Calculated properties

When CO2 adsorbed on fluorinated monoclinic HfO2(-111), with 18.3 F per nm² (coverage 0.76 per nm², intact) is calculated with HSE06-D3//r2SCAN+rVV10 (remark: not checked against measurements; the surface is metastable, as it has a lower form), the adsorption energy E_ads (negative = exothermic) is -0.30 eV.

When CF2 on hydroxylated anatase TiO2(001) with 4.7 terminal OH per nm² (molecular adsorption, coverage 0.78 nm⁻²) is calculated with r2SCAN+rVV10 (remark: not checked against measurements; the gap nearly closes, so it's sensitive to the cell and method; the real surface's reconstruction is left out; a bond of the surface opens), the adsorption energy E_ads (negative = exothermic) is -1.55 eV.